Calculated properties

MgAgCl3 (R-3), (0001) in-plane biaxial strain of +4.5% by LDA -> softest optical mode frequency at q = 0 (negative if unstable) 23.47 cm⁻¹, direction-averaged optical dielectric constant 3.789, static refractive index n(0) averaged over directions 1.946, birefringence Δn (ne − no) -0.083
AlMo5 (Cmmm) by PET-OMat-S (machine-learned potential) -> softest optical mode frequency at q = 0 (negative if unstable) 140.2 cm⁻¹
CsAuZnSe2 (Cmme), +3.38% shear strain between [001] and [100] by r2SCAN -> softest optical mode frequency at q = 0 (negative if unstable) 40.83 cm⁻¹, direction-averaged optical dielectric constant 5.325, static refractive index n(0) averaged over directions 2.308
Ba4MgS5 (R-3m) by r2SCAN -> softest optical mode frequency at q = 0 (negative if unstable) 44.48 cm⁻¹, direction-averaged optical dielectric constant 4.680, static refractive index n(0) averaged over directions 2.163, birefringence Δn (ne − no) 0.006